{"compound": "monoclinic HfO2", "space_group": "P21/c", "system": "interstitial Fe, charge +3, spin 3/2, about Ci symmetry, nucleus: Hf with 7 O at 2.04 to 2.29 Å, 3.8 Å from the atom with the most spin, mean of 2 alike", "method": "HSE06", "remark": "hardly checked against measurements for such a metal; the isotropic part lacks core polarization", "¹⁷⁷Hf Fermi contact hyperfine interaction [MHz]": 1.18, "dipolar ¹⁷⁷Hf hyperfine coupling constant T (A∥ = a_iso + 2T) [MHz]": 0.14}